r2SCAN+rVV10 run on isolated slab with 8 metal-atom layers built from bulk ferroelectric Pca21 HfO2 in the (011) orientation, polar axis [001], (1×2) surface cell of 74 Å² with 3 × (F⁻ adsorbed on the P+ surface, F substituted for O on the P− surface) (remark: not checked against measurements; includes the effect of the field from its faces' net charge; it may have no barrier to the lower form; only metastable) finished: area-normalized excess energy ΔE/2A (average of both faces, relative to the crystal and free HF and H2O at 0 K) = 1.014 J/m^2, formation energy relative to bulk monoclinic P21/c and gas-phase HF and H2O at 0 K = 338.5 meV per cation, relative energy (vs. this slab's lowest-energy structure found) = 15 meV per cation